Formula; Space group; Functional; Volume per atom [A^3/atom]
ordered Mg0.5Cd0.25Zn0.25O; I-42m; r²SCAN+rVV10; 12.7